DFT results

Calculations on Al6As5P (Cm, #8) with r2SCAN yield a volume of 22.5 Å³ per atom.
Calculations on Sn on the Sb site (SnSb) (site 3 of 4) in a sheet of Sb4S3SeTe2 (1 in every 16 substituted) with PBEsol yield a lattice constant a of 4.015 Å, a lattice constant b of 6.947 Å, a height between the outermost atoms of 6.968 Å, a mean distance from the doped site to its 6 nearest neighbours of 2.888 Å and a change in area per atom of -0.116 %.
Calculations on a neutral S vacancy (VS) in galena (lead monosulfide) (Fm-3m, #225) (32-site supercell, μ_Pb at the Pb-rich limit) with r2SCAN (remark: doubtful: it includes the strain energy of another functional's geometry) yield a formation energy of 1.13 eV.
With HSE06, we obtain for the (10-10) face of quartz (silicon(IV) oxide) (P3121, #152) (10.0 Å thick) a calculated band gap of 5.61 eV. As measured, bulk SiO2 (quartz, P3121) has a band gap of 9.0 eV (approximate).